DFT results

With HSE06, we obtain for Sr2La2Ag2Se3S3 (space group Cm) (remark: doubtful: it includes the strain energy of another functional's geometry) a SrLaAgSe₃–SrLaAgS₃ mixing energy (C2/m endmembers as reference) of 17.96 meV/atom.